Simulation summary

formula & space group & system & functional & calculated widest gap near the Fermi level [eV] & calculated gap between filled and empty levels [eV] \\
\hline
Mg4HfSnO8 & F-43m, #216 & Li(i)^0, 28-atom cell & DD-r2SCANH & 3.948 & 0.000 \\